formula, space group, theory, E_form [eV/atom]
MgCdHgZnO4, Cm, DFT-PBEsol, -1.32